Simulation summary

PET-OMat-S+D3(BJ) (machine-learned potential) predicts that Na2LaSbTe3S (Pm) has a ΔEf of -1.04 eV/atom.